First-principles data

WC-type RuB, magnesium incorporated on the ruthenium sublattice, substituted fraction x = 1/18 by r²SCAN -> substitution energy E_sub 2.45 eV
chalcopyrite ZnSnAs2, copper incorporated on the zinc sublattice, substituted fraction x = 1/8 by r2SCAN+rVV10 -> substitution energy E_sub 0.95 eV
Cu3Au-type TiIr3, vanadium incorporated on the titanium sublattice, substituted fraction x = 1/8 by SevenNet-0 (machine-learned potential) -> substitution energy E_sub 1.21 eV
HgZn5S5Se in P3m1, Te substituting for S (site 5 of 5), 1 in 20 by rev-vdW-DF2 (remark: doubtful: it includes the strain energy of another functional's geometry) -> substitution energy E_sub 1.40 eV
Cs4Cl3Br in Pm-3m, S substituting for Br, 1 in 4 by r2SCAN+D4 -> substitution energy E_sub 3.33 eV
antiferrodistortive SrTiO3, tellurium incorporated on the titanium sublattice, substituted fraction x = 1/8 by LDA (remark: doubtful: it includes the strain energy of another functional's geometry) -> substitution energy E_sub 8.14 eV
hexagonal SnTe2 in P63mc, antimony incorporated on the tellurium sublattice (site 1 of 2), substituted fraction x = 1/16 by r2SCAN-L (remark: doubtful: it includes the strain energy of another functional's geometry) -> substitution energy E_sub 0.11 eV
tetragonal Co5Al4Ge in P4/mmm, iron incorporated on the cobalt sublattice (site 2 of 3), substituted fraction x = 1/20 by MACE-MPA-0 (machine-learned potential) -> substitution energy E_sub 0.32 eV